Crystal  Space group  System  Method  Remark  Result
a-In–Ga–Zn–O with cation ratio In:Ga:Zn = 3:1:1  -  O atom (bonded to 2 In and 2 Ga; 3.81 Å from the defect) at interstitial H (charge +1; as a hydroxyl; nearest metals In at 2.6 Å, Ga at 2.7 Å, In at 2.7 Å, In at 2.8 Å and In at 2.8 Å)  LAK on r2SCAN geometries  such values missed their lab check; a learned potential made the glass; the sign means little, as η is near 1  quadrupole coupling C_Q of ¹⁷O 2.00 MHz
the reaction CC(O)CCHO* → CC(O)CCO* + H* on Ir(100)  -  -  RPBE//rev-vdW-DF2  not checked against measurements  reaction energy (each species adsorbed separately) -0.08 eV
SiH₂I₂ on the PF₃-modified CoSi₂(111) slab (silicon termination, initial PF₃ surface density 1.8 per nm²)  -  1.12 nm² cell  rev-vdW-DF2  this method missed its lab check on clean surfaces  adsorption energy (negative if bound) -0.66 eV; change in adsorption energy from the clean surface (positive if weaker) -0.13 eV
cubic trimolybdenum silicide  Pm3̄n  Ga_Mo defect  r2SCAN  -  Bader charge of Ga 0.20 e; magnetic moment of Ga 0 μB; relaxation volume 0.7 Å³; shortest Ga-Mo distance 2.45 Å; shortest Ga-Si distance 2.73 Å
amorphous In₂O₃ (a-In₂O₃)  -  O atom (bonded to 4 In; 3.20 Å from the defect) at interstitial H (charge -1; as a hydroxyl; nearest metals In at 2.5 Å, In at 2.6 Å, In at 2.8 Å, In at 2.8 Å and In at 3.0 Å)  r2SCAN  not checked against measurements; a learned potential made the glass; it may ionize in a larger cell; metals trap two of the electrons, and in HSE06 such forms are almost never as stable as charge +1; includes a lasting rearrangement of the glass; without the cell's charged background, about 0.2 eV higher per unit of positive charge; with the core hole its sign may differ  initial-state O 1s binding-energy shift (relative to its element's mean in the defect-free film) 0.24 eV; initial-state O 1s binding-energy shift (relative to the same atom without the defect) 0.06 eV
hydroxyl-terminated monoclinic HfO₂(1̄11) with 2.3 terminal and 2.3 bridged OH per nm²  -  band of the O-H stretch of hydrogen-bonded OH bonded to three Hf (one mode per cell) at the reacting site after the step O-H* + O-MoO2Cl* → (O)2MoO2* + HCl (earlier: MoO2Cl2 binds at O-H and loses Cl as HCl), 1.3 nm² cell  rev-vdW-DF2  not checked against measurements; other bonds also changed, which the equation doesn't show; the product may have lower forms  infrared intensity (per cell, field normal to the surface) 43 km/mol
N substituting for O near the a-Al₂O₃/a-InGaZn₄O₇ interface  -  2.2 Å into the amorphous InGaZn4O7 from interface 1  TASK  one site in one model; the glass itself may hold the carrier; includes a wider rearrangement of the stack; the same calculation in HSE06 missed its lab check  transition level above valence band of amorphous InGaZn4O7 (+5/+4) 0.33 eV; transition level above valence band of amorphous InGaZn4O7 (+4/0) 0.23 eV
the product complex of the gas-phase ligand exchange TiBr4 + In(CH3)3 → Ti(CH3)Br3 + In(CH3)2Br  -  singlet  ωB97X-D3(BJ)  -  entropy at 298 K and 1 bar relative to the separated reactants -162.8 J/(mol K); Br-In distance (additional bond between the two reactants) 2.69 Å; Br-In Mayer bond order (additional bond between the two reactants) 0.44; total Hirshfeld charge on the first reactant's atoms -0.18 e
single Co atom adsorbed on the Cu(111) surface at 1/4 ML Cl coverage  -  -  r2SCAN+rVV10  the added element's arrangement is assumed  distance to the nearest Cl atom (at the easiest hop's saddle) 2.20 Å; height above the clean surface's outermost atom (at the easiest hop's saddle) 0.17 Å; Bader charge (at the easiest hop's saddle) 0.79 e; magnitude of its Hirshfeld spin moment (at the easiest hop's saddle) 2.08 μB
CCHC* dissociation into CHC* and C* on Rh(111) with 4.0 preadsorbed C atoms per nm²  -  1.01 nm² cell  optB88-vdW//rev-vdW-DF2  the same calculation in rev-vdW-DF2 missed its lab check on clean surfaces' barriers; the layer rearranges into a higher form than its reference, and a lower one may exist  activation barrier from the adsorbed reactant 1.44 eV; reverse activation barrier from the separately adsorbed products 0.84 eV; energy of the transition state less that on the clean surface, both relative to the gas 0.84 eV
hydroxylated m-ZrO₂(1̄11) slab with 4.5 bridge-bonded OH per nm² of surface  -  C atom (bonded to 2 H, C and Al; C-C 1.53 Å, C-Al 2.01 Å) of intact adsorbed AlEt3, coverage 0.75 per nm²  r2SCAN+rVV10  a bond of the surface opens  shortest bond length C-H 1.10 Å; longest bond length C-H 1.11 Å; height above the adsorbate-free surface's top heavy atom 1.3 Å
α-Al2O3  R-3c  Ca on Al's site next to Ge on Al's site, charge +2, spin 1, about C1 symmetry, nucleus: O with 4 Al at 1.88 to 2.15 Å and 1 O at 2.13 Å, 7.14 Å from the atom with the most spin  r2SCAN on HSE06 geometries  -  quadrupole coupling eQVzz/h of ¹⁷O -7.27 MHz; net spin on the atom (in its Voronoi cell) 0.438 electrons
zinc-blende gallium(III) arsenide  -  Irᵢ defect, charge +2, spin 1/2, about Cs symmetry, nucleus: As with 1 Ir at 2.42 Å and 3 Ga at 2.47 to 2.51 Å, 2.42 Å from the atom with the most spin, mean of 2 alike  PBEsol on HSE06 geometries  -  quadrupole coupling eQVzz/h of ⁷⁵As 43.7 MHz; net spin on the atom (in its Voronoi cell) 0.048 electrons
cubic intermetallic Mo₃Al  Pm3̄n  Bi_Mo defect  PBEsol on r2SCAN geometries  not checked against measurements  solution energy (against bulk Bi and bulk Mo) 3.91 eV
TaP  I41md  free-standing 0.57 nm thick (001) film, 4 atomic layers, unlike faces with the top one Ta-terminated, with 9 Cl atoms/nm² adsorbed in an ordered layer on the top face  RPBE on rescaled r2SCAN geometries  not checked against measurements  adsorption energy per Cl atom (against ½ Cl2, negative if bound, without zero-point energy) -3.09 eV
SiH3(NMe2) adsorbed on zinc-blende ZnS(110), with one H2S for each top Zn, a third of them split into SH and H  -  coverage 0.82 per nm², intact  RPBE-D3//r2SCAN+rVV10  not checked against measurements; the surface is metastable, as it has a lower form; at best metastable, as a reacted form is lower in r2SCAN+rVV10  adsorption energy (negative if bound) -0.53 eV
Ge–O bond cleavage of the Ge(GeH₃)(OH)₂–OGeH₃ cluster (native GeOx model) by H₃PO₄ in water  -  3 further explicit waters, etchant at 1 mol/L, associative path  ωB97M-V/SMD//B3LYP-D4  this method missed its lab check  gas-phase electronic part of the Gibbs energy barrier at 25 °C -66.6 kJ/mol; continuum solvation part of the Gibbs energy barrier at 25 °C 46.2 kJ/mol; zero-point part of the Gibbs energy barrier at 25 °C 4.5 kJ/mol; thermal enthalpy part of the Gibbs energy barrier at 25 °C -4.4 kJ/mol; entropic (-TΔS) part of the Gibbs energy barrier at 25 °C 67.9 kJ/mol
α-cristobalite SiO2(101) with 4.9 single silanols per nm²  -  reaction Zr-O-H* + TiCl4 → Zr-O-TiCl3* + HCl (next cycle's ligand exchange; following O-H* + ZrCl4 → O-ZrCl3* + HCl and then O-ZrCl3* + H2O → O-ZrCl2(OH)* + HCl and then O-ZrCl2(OH)* + H2O → O-ZrCl(OH)2* + HCl and then O-ZrCl(OH)2* + H2O → O-Zr(OH)3* + HCl; the grafted Zr is bonded to one O and one OH of the surface), 1.63 nm² cell  transition-state theory on r2SCAN+rVV10  this method missed its lab check on barriers; other bonds change too; the products lie above the transition state  log10 of the rate of crossing the barrier in s⁻¹ (from the gas at 1 Torr, per free site, 400 °C) 4.2; log10 of the rate constant of crossing the barrier in s⁻¹ (from the adsorbed state, 100 °C) -1.0; log10 of the rate constant of crossing the barrier in s⁻¹ (from the adsorbed state, 200 °C) 1.9; log10 of the rate constant of crossing the barrier in s⁻¹ (from the adsorbed state, 300 °C) 3.7; log10 of the rate constant of crossing the barrier in s⁻¹ (from the adsorbed state, 400 °C) 5.0
transition state in the aqueous cleavage of the Ge-H bond of GeH2(GeH3)-H (a cluster model of germanium) by water (helped by NH3)  -  3 further explicit waters, etchant at 1 mol/L, direct path with no adduct; at this point: Ge-O forms, Ge-H breaks and H transfer  ωB97M-V/SMD//B3LYP-D4  -  Ge-H Wiberg bond order (bond to the leaving group) 0.23; intrinsic atomic orbital charge on the central Ge 0.59 e; intrinsic atomic orbital charge on the leaving H -0.33 e; Ge-O Wiberg bond order (forming bond) 0.57
V_Si near the Si₄O₅N₂/Si(001) interface  -  1.0 Å into the Si from interface 1, at a site bonded to 1 O + 3 Si  HSE06  one site in one model; one charge is only metastable; its rebonding leaves an atom further out short of a bond; this method missed its lab check; includes rebonding  vertical level above valence band of Si (charge +2 to +1) 0.32 eV; relaxation energy after the vertical transition (charge +2 to +1) 0.51 eV; mass-weighted displacement ΔQ between the charge states (+2/+1) 7.2 amu^½ Å
amorphous In-Zn oxide (In:Zn = 2:1)  -  mean spectrum of 8 random O atoms, defect-free, quenched sample 6, 1 eV broadening, energy scale calibrated to ZnO's measured peak  r2SCAN with a full core hole  such values missed their lab check; a learned potential made the glass  onset of the O K-edge absorption (where the cross-section reaches 0.25 Mb) 531.67 eV; centroid of the O K-edge absorption (over 528 to 548 eV) 538.31 eV; peak energy of the O K-edge absorption (1st of 2 peaks) 533.5 eV; peak energy of the O K-edge absorption (2nd of 2 peaks) 537.4 eV
amorphous Ga-Zn oxide (Ga:Zn = 5:1)  -  O atom (bonded to 2 Ga and 1 Zn; 3.04 Å from the defect) at interstitial H (charge -1; as a hydroxyl; nearest metals Zn at 2.3 Å, Ga at 2.3 Å, Ga at 2.4 Å, Ga at 2.7 Å and Ga at 3.0 Å)  r2SCAN  such values missed their lab check; a learned potential made the glass; metals trap two of the electrons; includes a lasting rearrangement of the glass  quadrupole coupling C_Q of ¹⁷O 5.41 MHz; field-gradient asymmetry η 0.70
4H-silicon carbide  -  Ge_Si-V_C, on the hexagonal site of Si and the quasi-cubic site of C, net spin 1 μB at charge -1 and 0 μB at charge -2  HISS  such values missed their lab check  relaxation energy (charge -1, from the geometry of charge -2) 0.70 eV; Huang Rhys factor (charge -1, from the geometry of charge -2) 25; effective phonon energy (charge -1, along the -1/-2 configuration coordinate) 26 meV; relaxation energy (charge -2, from the geometry of charge -1) 0.80 eV; Huang Rhys factor (charge -2, from the geometry of charge -1) 21; effective phonon energy (charge -2, along the -1/-2 configuration coordinate) 35 meV
O vacancy with added H and OH near the interface of SiO2 on Si(001) (model 2)  -  0.8 Å into the Si from interface 1  TASK  one site in one model; a metastable level in HSE06; a lower structure may be missing; the same calculation in HSE06 missed its lab check  transition level above valence band of Si (+2/+1) 0.04 eV
non-crystalline In-Ga oxide of metal composition In:Ga = 1:1  -  O atom (bonded to 4 In; 3.26 Å from the defect) at interstitial H (charge -1; as H on metal; nearest metals In at 1.8 Å, In at 2.1 Å, In at 3.1 Å, Ga at 3.3 Å and Ga at 3.3 Å)  LAK on r2SCAN geometries  such values missed their lab check; a learned potential made the glass; usually not the lowest form at this charge; includes a lasting rearrangement of the glass  quadrupole coupling C_Q of ¹⁷O 1.95 MHz
zinc-blende GaP  F-43m  Si on Ga's site next to Si on Ga's site, charge +1, spin 1/2, about C2v symmetry, nucleus: P with 1 Si at 2.27 Å and 3 Ga at 2.37 to 2.39 Å, 2.27 Å from the atom with the most spin, mean of 2 alike  PBEsol on HSE06 geometries  the isotropic part lacks core polarization; in a test radical the isotropic part was over 25% off the all-electron value  isotropic ³¹P hyperfine coupling a 221 MHz; axial ³¹P hyperfine coupling b (A∥ = a + 2b) 11.2 MHz
Ti2AlN  P63/mmc  F trapped at a vacancy of Al, F next to 3 Ti, including the vacancy's formation, F taken from F2 gas, removed Al referred to the pure element  RPBE on rescaled r2SCAN geometries  not checked against measurements  solution energy (without zero-point energy) -1.00 eV; solution energy (with zero-point energy from r2SCAN) -0.97 eV
gaseous Ir(iPr-amd)(C2H4)  -  name: (N,N'-diisopropylacetamidinato)(ethylene)iridium  ωB97X-D3(BJ)  -  zero-point energy 8.169 eV
bare β-Ga2O3(010)  -  surface O atom (bonded to H and 2 Ga; donating an H bond to Cl; 0.9 Å above the adsorbate-free surface's top heavy atom) beside reacted HCl (split into Cl (on Ga) and H (on O)), coverage 0.73 per nm²  r2SCAN+rVV10  the surface is metastable, as it has a lower form; other products may be lower  bond length O-H 0.98 Å; shortest bond length O-Ga 1.92 Å; longest bond length O-Ga 1.95 Å; hydrogen-bond length from H to its acceptor (donated to Cl) 2.19 Å
S-decorated O vacancy near the interface of amorphous HfO₂ on amorphous InGaZnO₄  -  5.7 Å into the amorphous HfO2 from interface 1  HISS  one site in one model; a lower structure may be missing; the defect moves or rebonds away from this site; includes a wider rearrangement of the stack; its depth differs with its charge; not checked against measurements  binding energy (positive if bound) relative to a free S atom (charge +2 before and after) 2.27 eV
cubic indium aluminum arsenide InAl₃As₄  P4̄3m  Arᵢ defect, an ordered alloy  DD-RSH-CAM  the carriers may be the host's own; a lower state may be missing; this method missed its lab check  transition level above valence band (+2/0) 0.33 eV; transition level below conduction band (+2/0) 1.92 eV
HfHCp(NH) adsorbed on Hf/N-terminated HfN(100)  -  -  optB88-vdW//rev-vdW-DF2  the same calculation in rev-vdW-DF2 missed its lab check  formation energy (against Hf(s), CH4(g), NH3(g) and H2(g)) 1.59 eV